Calculated properties

Within PBEsol ΔSCF on r²SCAN+rVV10 geometries, an O atom (bonded to C and Si; one of 2 alike) of intact adsorbed Si(OEt)4 on clean NiSi(010) (Pnma setting, b the shortest axis) (0.44 nm⁻² coverage) (remark: not checked against measurements; the thin slab distorts; the surface is metastable, as it has a lower form) is found to have a core-level O 1s binding-energy shift (relative to O bonded to C and Si in gaseous Si(OEt)4, after adding the adsorbate-free surface's work function) of 0.87 eV.
Within r²SCAN-D4//ωB97X-D3(BJ), gaseous Rh(CH3S)Cl2 (remark: the singlet is spin-contaminated, so the true gap may be twice this) is found to have a ΔE(triplet → singlet) of 17.8 kJ mol⁻¹.
The reaction O-SiCl3* + OH → O-SiCl2(OH)* + Cl (ligand's substitution by a radical; following O-H* + SiCl4 → O-SiCl3* + HCl; the grafted Si is bonded to one O of the surface) on α-cristobalite SiO2(101) with 4.9 single silanols per nm² (1.63 nm² cell) was studied in rev-vdW-DF2//r²SCAN+rVV10 (remark: not checked against measurements), where its pre-reaction adsorption energy (negative = energetically favorable) equals -0.20 eV, its energy of the separated products relative to the separated reactants equals -0.96 eV, its reaction energy from separated reactants to separated products at the most favorable site found equals -1.21 eV, its energy change on going from infinitely separated reactants to surface-bound products, before any desorb equals -1.43 eV and its desorption energy of the gaseous byproduct equals 0.47 eV.
Within LC-ωPBE-D3(BJ)/SMD//B3LYP-D4, the aqueous cleavage of the Si-O bond of Si(OH)F2-OSiH3 (a cluster model of SiO2) by acid hydrolysis with H3O⁺ (2 further explicit waters, etchant at 1 mol/L, associative path) (remark: this method missed its lab check; probably too high, as the hydronium must stay beside the bond) is found to have a ΔG_RC relative to isolated reactants (T = 25 °C) of 29.2 kJ mol⁻¹, a relative Gibbs energy of TS1 (Si-O formation, 25 °C, separated reactants taken as zero) of 60.9 kJ mol⁻¹, a ΔG of the first intermediate (adduct) vs. separated reactants at 25 °C of 52.8 kJ mol⁻¹, a relative Gibbs energy of TS2 (hydrogen transfer, 25 °C, separated reactants as zero) of 75.2 kJ mol⁻¹, a Gibbs free energy of the second intermediate (adduct) relative to the separated reactants at 25 °C of 69.4 kJ mol⁻¹ and a free energy of the H-transfer transition state TS3 relative to the isolated reactants at 25 °C of 72.9 kJ mol⁻¹.
the aqueous-phase reaction of H2O with SiH(SiH3)2-SiH3 (Si cluster model) that breaks the Si-Si bond (+4 explicit H2O, pure H2O, direct, no adduct) was studied in PBE0-D3(BJ)/SMD//B3LYP-D4 (remark: this method missed its lab check), where its ΔG_RC relative to isolated reactants (T = 25 °C) equals 25.5 kJ mol⁻¹, its TS ΔG relative to infinitely separated reactants, Si-O bond formation, Si-Si bond cleavage and H transfer, 25 °C equals 142.8 kJ mol⁻¹ and its free energy of the product complex with respect to the isolated reactants at 25 °C equals -11.8 kJ mol⁻¹.
Within DFT-r2SCAN, the Σ27 (115)[1-10] symmetric tilt GB in fcc Cu containing F (number of solute atoms per unit GB area = 1.0 nm⁻²) (remark: this method missed its lab check; may depend on the cell's size) is found to have a segregation energy at the most favorable segregation site, referenced to the lowest-energy bulk Cu site (negative means segregation is favorable) of -0.38 eV.
Within optB88-vdW//rev-vdW-DF2, the reaction SiH3CH3* → CH3* + SiH3* on Ni-terminated δ-Ni2Si(100) (axes b < a < c) precovered with 5.7 CO per nm² (1.05 nm² cell) (remark: not checked against measurements; the layer rearranges into a higher form than its reference, and a lower one may exist) is found to have a reaction energy with each species adsorbed separately of 0.40 eV.
gaseous SnH2(NMe2)2 (name: bis(dimethylamido)dihydridotin) was studied in binary-encounter-Bethe (BEB) theory on G0W0 levels//ωB97X-D3(BJ) (remark: not checked against measurements), where its total EI cross section (70 eV) equals 22.4 Å², its total EI cross section (100 eV) equals 21.5 Å², its total EI cross section (200 eV) equals 16.7 Å², its total EI cross section (500 eV) equals 9.66 Å² and its total EI cross section (1000 eV) equals 5.81 Å².
Within harmonic transition-state theory on r²SCAN+rVV10//rev-vdW-DF2, *Si3H8 decomposition to *SiH3SiH2 + *SiH3 over the Si-terminated (10-12) facet of TaSi2 already covered by 15.7 F adatoms per nm² (slab area 1.53 × 10⁻¹⁴ cm² per cell) (remark: the same calculation in rev-vdW-DF2 missed its lab check on clean surfaces' barriers; the layer has a lower arrangement that the search missed; the surface itself rearranges; counts from the reactant's rearranged layer; the search may have missed a lower arrangement of the layer; may include a further rebuilding of the surface; no saddle, and the path may rise further) is found to have a log10 of the reactive uptake coefficient at 300 °C, excluding site blocking by the layer of -23.7.
Within optB86b-vdW on r²SCAN geometries, Rh diffusing by the vacancy mechanism in intermetallic NbAl3 [I4/mmm, no. 139] (Al-substitutional, in a pair with V_Al, rich limits at Δμ_i = 0 or zero vacancy formation energy, whichever is reached first, without other compounds) (remark: the same calculation in r2SCAN missed its lab check; diffusion in real samples may be far faster) is found to have an activation energy for diffusion including vacancy formation in the niobium-rich limit of 3.52 eV and an activation energy for diffusion including vacancy formation in the aluminum-rich limit of 4.08 eV.
An O atom (of a hydroxyl; neighbours Zn at 1.98 Å (which has 4 O), Ga at 2.03 Å (5 O); H at 0.968 Å; 0.97 Å from the defect) at interstitial H (charge +1; as a hydroxyl; nearest metals Zn at 2.3 Å, Ga at 2.4 Å, Zn at 2.8 Å, Ga at 3.0 Å and Ga at 3.1 Å) in amorphous gallium zinc oxide with an atomic Ga:Zn ratio of 2:1 was studied in LAK on r²SCAN geometries (remark: such values missed their lab check; a learned potential made the glass), where its ¹⁷O quadrupole coupling C_Q (eQV_zz/h) equals -6.33 MHz and its quadrupolar asymmetry parameter η_Q equals 0.42.
Within PBEsol on HSE06 geometries, Bi on Sn's site in rutile SnO2 [P42/mnm] (charge 0, spin 1/2, about D2h symmetry, nucleus: Sn with 6 O at 2.05 to 2.08 Å, 3.25 Å from the atom with the most spin, mean of 2 alike) (remark: the isotropic part lacks core polarization) is found to have an isotropic component of the tin-119 hyperfine tensor of -275 MHz and an A_dip(¹¹⁹Sn) (A∥ = A_iso + 2A_dip) of 0.47 MHz.
A Ge atom (bonded to 1 O at 1.80 Å and 2 Ge at 2.59 to 2.62 Å; 0.0 Å from the defect's centre; 0.3 Å into the Ge from the interface) at a Ge dangling bond (backed by two Ge and one O) (charge -1; 0.3 Å into the Ge from the interface) in a stack of GeO2-covered Ge(001) was studied in HSE06 ΔSCF (remark: atoms' shifts narrowly missed their lab check; one small model of the interface), where its E_B(Ge 2p, with defect) − E_B(Ge 2p, same atom without defect) equals -1.04 eV.
Within DFT-HSE06, a complex of a Ga dopant on an Al site and a Si dopant on an Al site in aluminum nitride (AlN) (global-minimum configuration found for each charge state) (remark: its two charges lie on unlike sites or axes; not checked against measurements) is found to have a (+1/−1) thermodynamic transition level above the valence band edge of 5.39 eV, a pressure coefficient of the (+1/-1) charge transition level with respect to the valence band edge of 24 meV/GPa and a pressure dependence of the (+1/-1) level depth below E_C, d(E_C − E_T)/dP of 20 meV/GPa.
P substituting for Si at the coincidence interface of tetragonal WSi2(110) with Si-terminated 3C-SiC(111) (substituting on the most compressed Si site, one solute atom per 0.71 nm², matched at 4:9 surface cells, rotated by 0.2°, SiC strained by -1.7% and -2.5%) was studied in DFT-r2SCAN (remark: not checked against measurements; an idealized interface, with no sites tried inside the SiC), where its energy of the segregated solute minus that of the solute on a substitutional site in bulk WSi2 equals -0.69 eV.
cluster of 4 Fe atoms on freestanding single-layer MoS2 with one S vacancy per 16 top-layer S sites (best structure from the search, no reaction with the substrate) was studied in DFT-PBEsol (remark: the same calculation in r2SCAN+rVV10 missed its lab check; rests on an intact structure that is metastable against reacting with the surface), where its ΔE per atom relative to bulk metal equals 1.49 eV and its cluster binding energy per atom with respect to atoms in vacuum (> 0 if bound) equals 4.16 eV.